First-principles data

At the TASK on r2SCAN geometries level, Zn-doped 3C-SiC (F-43m, 7.6×10²⁰ cm⁻³, 1.56% of C sites substituted) (periodic neutral impurities, r2SCAN lattice of the undoped host, spin-orbit coupling neglected) (remark: not checked against measurements) shows a calculated band center of the majority-spin Zn p states within the gap relative to E_VBM of 1.35 eV, a calculated majority-spin Zn p gap-level bottom above the VBM of 1.01 eV, a calculated highest energy of the majority-spin Zn p-like gap state above the top of the valence band of 1.63 eV, an occupancy of the majority-spin Zn p level in the band gap of 100 % and a Zn weight of the majority-spin Zn p gap level of 29 %.